- clean RuAl(110), surface Ru atom (bonded to 6 Al and 4 Ru, and to Si of the adsorbate; level with the adsorbate-free surface's top heavy atom) beside reacted SiF4 (split into F3Si (on Ru) and F (on Al and Ru)), θ = 1.00 nm⁻²: r2SCAN on r2SCAN+rVV10 geometries (remark: other products may be lower) Bader charge of Ru (ground state) -2.04 e, Bader charge of Ru (with the core hole, counting its charge) -1.94 e
- Ru(0001) surface with a monolayer of hydrogen adsorbed at fcc hollow sites, surface Ru atom (bonded to 2 H and 9 Ru; level with the adsorbate-free surface's top heavy atom; one of 3 alike) beside reacted 1,3-dimethylimidazol-2-ylidene (turned into C5H9N2 (with H from the slab, with no bond to the surface)), θ = 0.99 nm⁻²: r2SCAN on r2SCAN+rVV10 geometries (remark: other products may be lower) Bader charge of Ru (ground state) 0.09 e, Bader charge of Ru (with the core hole, counting its charge) -0.22 e